Calculated properties

When the (100) facet of ErAgTe2 (erbium silver telluride) (P-421m) (3.5 Å film) is calculated with HSE06 hybrid DFT, the maximum site-projected spin moment is 2.888 μB.
We ran r2SCAN meta-GGA on the (001) facet of LaCrF6 (lanthanum chromium fluoride) (Fm-3m) (8.4 Å film) and found that its maximum site-projected spin moment is 2.433 μB.
We ran r2SCAN+rVV10 on Mn2GeBr6 (C2/m) and found that its maximum site-projected spin moment is 4.607 μB.
When the (110) surface of triclinic CuWO4 (P-1) (6.9 Å film) is calculated with HISS (remark: not the ground state), the maximum site-projected spin moment is 0.821 μB.
We ran r2SCAN meta-GGA on RbCrS2O8 (P-3) and found that its maximum site-projected spin moment is 2.571 μB.
When Ba3NiO4 (barium nickel oxide) (R-3c) is calculated with r2SCAN+rVV10, the maximum site-projected spin moment is 1.372 μB.
We ran r2SCAN+rVV10 on MgMoF6 (magnesium molybdenum fluoride) (P-31c) and found that its maximum site-projected spin moment is 1.285 μB.
When Fr2NiO2 (francium nickel oxide) (I4/mmm) is calculated with HLE17, the maximum site-projected spin moment is 1.192 μB.
When the (010) facet of In2MnZr2S6 (indium manganese zirconium sulfide) (C2/m) (16.3 Å film) is calculated with r2SCAN meta-GGA (remark: not the ground state), the maximum site-projected spin moment is 4.416 μB.
When K2MnH6 (Fm-3m) is calculated with r2SCAN meta-GGA, the maximum site-projected spin moment is 2.568 μB.
We ran HISS on Li2ReBr6 (lithium rhenium bromide) (P-31m) (remark: not the ground state) and found that its maximum site-projected spin moment is 2.367 μB.
We ran DFT (PBEsol) on Nb_Bi in rhombohedral Ba2BiTaO6 (1 in 4) (remark: doubtful: two programs disagree under PBEsol) and found that its maximum site-projected spin moment is 0.875 μB.
We ran DFT-LDA on Mn2CoAl intermetallic (F-43m) (remark: doubtful) and found that its maximum site-projected spin moment is 2.747 μB.
When Li2NbOsO6 (lithium niobium osmium oxide) (R-3) is calculated with HSE06 hybrid DFT (remark: not the ground state), the maximum site-projected spin moment is 1.417 μB.
When H substituting for O (site 2 of 3) in ZrMoO5 (C2/c) (1 in 20) is calculated with r2SCAN meta-GGA (remark: doubtful: the result may have an error that comes from the set-up or the analysis), the maximum site-projected spin moment is 0.434 μB.
When LiOsF6 (R-3) is calculated with HSE06 hybrid DFT, the maximum site-projected spin moment is 1.725 μB.
When the (010) facet of BaSrCrO4 (barium strontium chromium oxide) (P21/m) (8.7 Å film) is calculated with r2SCAN+rVV10, the maximum site-projected spin moment is 1.562 μB.
We ran r2SCAN meta-GGA on VO2 (Pbca) (remark: doubtful) and found that its maximum site-projected spin moment is 0.888 μB.
When a (001) thin film of Co2Ni intermetallic (about 10 Å thick ({100} on the underlying cubic axes), with Rh for the outermost Co) is calculated with HSE06 hybrid DFT, the maximum site-projected spin moment is 2.180 μB.
We ran DFT (PBEsol) on MnCr2Se4 (Fd-3m) and found that its maximum site-projected spin moment is 3.969 μB.
When LiNiSO4F (P-1) is calculated with r2SCAN+rVV10, the maximum site-projected spin moment is 1.727 μB.
When an ultrathin sheet of MnPt2Se6 (manganese platinum selenide) (C2/m) (2 layers) is calculated with r2SCAN+rVV10, the maximum site-projected spin moment is 3.353 μB.
We ran HSE06 hybrid DFT on the (10-10) cesium manganese tribromide surface (P63/mmc) (6.5 Å film) (remark: not the ground state) and found that its maximum site-projected spin moment is 4.652 μB.
We ran AM05 on Vac_In^{0} (site 3 of 3) in KIn5S8 (potassium indium sulfide) (C2/m) (28-atom cell) (remark: doubtful: the cell, or its vacuum, may be too small for this result) and found that its maximum site-projected spin moment is 0.237 μB.
We ran r2SCAN+rVV10 on Cr_Nb in 2H-niobium diselenide (1 in 8) and found that its maximum site-projected spin moment is 2.711 μB.
We ran v2-sregTM on the (001) facet of FrVTe2 (francium vanadium telluride) (C2/c) (11.3 Å film) and found that its maximum site-projected spin moment is 2.098 μB.
When NiC4N2H8O4 (C2/m) is calculated with DFT (PBEsol), the maximum site-projected spin moment is 1.577 μB.
When the (110) copper metavanadate surface (P-1) (6.4 Å film) is calculated with DFT (PBEsol), the maximum site-projected spin moment is 0.557 μB.
When Mg11CrSi12O36 (Imm2) is calculated with r2SCAN meta-GGA, the maximum site-projected spin moment is 3.307 μB.
When Br_O (site 4 of 4) in Ba2VO4 (barium vanadium oxide) (P21/c) (1 in 16) is calculated with DFT (PBEsol) (remark: doubtful: two programs disagree under PBEsol), the maximum site-projected spin moment is 1.168 μB.
When ilmenite nickel(II) titanate (R-3) is calculated with LAK (remark: not the ground state), the maximum site-projected spin moment is 1.680 μB. When NiTiO3 (R-3) is measured, the ordered moment is 2.25 μB (ilmenite, for Ni).
When the (001) Sr2CuP2O8 surface (C2/m) (18.8 Å film) is calculated with DFT (PBEsol) (remark: not the ground state), the maximum site-projected spin moment is 0.623 μB.